Computed values

Zr2FeAl3 (R-3m), neutral Al-on-Zr antisite defect (AlZr), 24-atom cell, from the pure elements by MACE-MPA-0 (machine-learned potential) => formation energy 1.0 eV
Ba2CdSb2 (Cmc2_1) by r2SCAN meta-GGA => lattice constant a 4.919 Å, lattice constant b 18.44 Å, lattice constant c 8.495 Å
ZrV2N (P4/nmm) by DFT (PBEsol) => volume 13 Å³/atom
TiTa2Nb5 (I4/mmm), neutral Nb vacancy (VNb) (next to 8 Nb), 32-atom cell, from the pure elements by HSE06 hybrid DFT (remark: doubtful: it includes the strain energy of another functional's geometry) => formation energy 3.0 eV
InMnVF6(11-20) slab (P312), 5.5 Å film by HISS (remark: doubtful: the cells may differ in a second way, such as a distortion that only some of them made, so their differences needn't come from the stated change) => calculated band gap 4.7 eV
InSb3S6 (Cmc21), sheet, 2 layers by rVV10 => mean electron effective mass 0.25 m_e
CsLiSnCl6 (P312) by r2SCAN meta-GGA => mean electron effective mass 1.23 m_e
β-aluminum titanate, Ta incorporated on the Ti sublattice (TaTi), 1 in 6 by DFT (PBEsol) (remark: doubtful) => substitution energy 1.8 eV